First-principles data

Formula	Symmetry	Functional	Result
orthorhombic CrTa₇	#47	DFT (r2SCAN)	density of electronic states g(E) within roughly 0.2 eV on either side of the Fermi level 1.042 states/eV per atom
Pb2ZrSnO6	Pmm2	HISS	calculated smallest valence-to-conduction band gap at the same k-point 4.548 eV; hole effective mass (harmonic mean over directions) 0.827 m₀